According to PBE0, epsilon-CoSi has a calculated gap between the highest occupied and lowest unoccupied levels of 0.000 eV. According to AM05, a neutral Bi-site vacancy in zincblende GaBi (calculated in a cell of 32 atoms) has a density of states N(E) averaged over approximately EF ± 0.4 eV of 0.377 states/eV per atom. According to r2SCAN, an Al substitutional on Ni in ilmenite-type NiTiO3 (on 1 of 8 sublattice sites) has a lattice constant a of 5.011 Å, a lattice parameter c of 13.70 Å, a mean distance between the dopant and its 6 nearest neighbours of 1.941 Å and a relative change in volume per atom of -0.753 %. At the PBE level, a Cl substitutional on Te (site 2 of 3) in ordered MgS0.25Te0.75 (P3m1) (on 1 of 12 sublattice sites) shows a lattice constant a of 4.455 Å, a lattice parameter c of 14.59 Å, a mean distance between the dopant and its 4 nearest neighbours of 2.879 Å and a relative change in volume per atom of -0.108 %. At the PBE+D3(BJ) level, a P substitutional on S (next to 3 W) in WNbS2Se2 (P3m1) (on 1 of 8 sublattice sites) shows a lattice constant a of 3.301 Å, a lattice parameter c of 12.22 Å, a mean distance between the dopant and its 3 nearest neighbours of 2.421 Å and a relative change in volume per atom of -0.297 %. According to r2SCAN, SnGeSiN4 (Imma) has a calculated largest gap near EF of 2.498 eV and a calculated gap between the highest occupied and lowest unoccupied levels of 2.498 eV. According to r2SCAN, the Mg2Zn2S3Se(11-20) surface (P3m1) (9.9-Å-thick slab) has an average distance from each atom to its closest neighbor of 2.349 Å, a slab thickness between the outermost nuclei of 8.340 Å and a min. internuclear distance of 2.241 Å. At the revPBE level, paraelectric CsH2PO4 (remark: doubtful: it includes the strain energy of another functional's geometry) shows a ΔEf of -1.7 eV atom⁻¹. As measured, CsH2PO4 (P21/m) has a formation enthalpy of -374 kcal/mol (298 K). According to HSE06@PBE, wurtzite ZnSe has a calculated E_gap of 2.3 eV. In experiments on it, the band gap is 2.8 eV (wurtzite, 0 K, direct). According to PBEsol, the trigonal Ti2C(11-20) surface (R-3m) (7.6-Å-thick slab) has an average distance from each atom to its closest neighbor of 2.049 Å, a slab thickness between the outermost nuclei of 6.067 Å and a min. internuclear distance of 2.006 Å. According to AM05, a neutral Cd-on-Be antisite (site 1 of 2) in Cd2Be2S3Te (P3m1) (32-atom supercell, elemental reference states) (remark: doubtful: it includes the strain energy of another functional's geometry) has a formation energy E_f of -0.1 eV. According to PBE, the Cd2Zn3S3Te2(11-20) surface (R3m) (6.3-Å-thick slab) has a surface formation energy of 0.2 J/m². At the PBEsol level, PtGa4 (Ccce) shows a V/N of 18 Å^3/atom. According to PBEsol, Si6C5Ge (Pmm2) has a V/N of 12 Å^3/atom. At the PBE level, the ScCdInO4(11-20) surface (R3m) (3.5-Å-thick slab) shows an E_vac − E_CBM of 4.2 eV. At the MACE-MPA-0 (machine-learned potential) level, a neutral Zn-on-Li antisite in LiZn3 (P63/mmc) (24-atom cell, Zn-rich growth conditions) shows a formation energy E_f of -0.1 eV. According to PBE, a sheet of MoO3-II (P21/m) (1 layer) has an E_vac − E_CBM of 6.8 eV. In the lab, MoO3 (Pnma) shows an electron affinity of 6.4 eV. According to r2SCAN, the (110) surface of Cd2V2O7 (C2/m) (5.5 Å film) has an IP of 7.6 eV. At the LDA level, the (001) surface of AgTcO4 (I41/a) (11.1 Å film) shows an IP of 7.1 eV. At the PBEsol level, a neutral Al-site vacancy in MgZnAl4O8 (F-43m) (calculated in a cell of 28 atoms) shows a calculated largest gap near EF of 3.769 eV and a calculated gap between the highest occupied and lowest unoccupied levels of 0.000 eV. At the PBE+D3(BJ) level, an ultrathin sheet of ZnPS3 (C2/m) (number of layers: 3) shows an average distance from each atom to its closest neighbor of 2.142 Å, an out-of-plane distance between the outermost atoms of 16.02 Å and a mean interlayer distance of 6.397 Å. According to LDA, a B substitutional on Si (next to 1 Si and 3 Sn) in ordered Si0.5Ge0.25Sn0.25 (P3m1) (on 1 of 18 sublattice sites) (remark: doubtful: it includes the strain energy of another functional's geometry) has an energy of substitution of 0.4 eV. According to PBEsol, a Bi substitutional on Ti in TiHfCN (I-4m2) (on 1 of 8 sublattice sites) has an energy of substitution of 7.5 eV. According to PBE+D3, a Se substitutional on P (next to 4 Si) in CuSi2P3 (P3m1) (on 1 of 12 sublattice sites) has a density of states N(E) averaged over approximately EF ± 0.4 eV of 0.391 states/eV per atom. At the r2SCAN+D4 level, Mg2ZnO3 (Immm) shows a calculated largest gap near EF of 3.389 eV and a calculated gap between the highest occupied and lowest unoccupied levels of 3.389 eV. According to PBE+D3(BJ), a neutral O-site vacancy (site 2 of 4) in ordered Sn0.5Si0.5O2 (Pc) (24-atom supercell, elemental reference states) (remark: doubtful: it includes the strain energy of another functional's geometry) has a formation energy E_f of 4.8 eV. According to optB86b-vdW, WMoP2I2 (Pmc21) has a ΔEf of -0.1 eV atom⁻¹. At the PBEsol level, Ge substituting for As (7-fold site) in ZrAs2 (Pnma) (12.5% Ge) shows a density of states N(E) averaged over approximately EF ± 0.4 eV of 0.261 states/eV per atom. According to PBEsol, ordered ZnS0.5Se0.5 (R3m) has a lattice constant a of 3.883 Å and a lattice parameter c of 19.04 Å. According to PBE, the (110) surface of diamond-cubic Ge (Fd-3m) (6.0 Å film, hydrogen-capped) has an IP of 4.6 eV. At the r2SCAN+rVV10 level, an ultrathin sheet of ordered HfSe1.5S0.5 (Cm) (number of layers: 3) (remark: doubtful) shows an E_vac − E_CBM of 5.1 eV. At the PET-OMAD-S (machine-learned potential) level, a (110)-oriented surface of damiaoite (PtIn2) (9.0-Å-thick slab) shows a surface formation energy of 1.0 J/m².